Crystal & Space group & Case & Functional & Field gradient Vzz at Ca [10²¹ V/m²] & Asymmetry η of the gradient at Ca & Quadrupole coupling of ⁴³Ca [MHz] & Frequency of ⁴³Ca's highest NQR line [MHz] \\
\hline
1H-CaAlSi & - & element: Ca & DFT (r2SCAN) & 0.67 & 0.00 & 0.66 & 0.14 \\
CaCu4Al & Cmmm & element: Ca & DFT (r2SCAN) & 2.15 & 0.28 & 2.12 & 0.45 \\